First-principles data

When a tetragonal AlInP₂(100) [zincblende (110)]/hexagonal AgAlO₂(10-10) stack is calculated with r2SCAN+rVV10, the work of separation is 1.13 J/m², the shortest distance across is 1.81 Å and the interface dipole is 0.81 eV.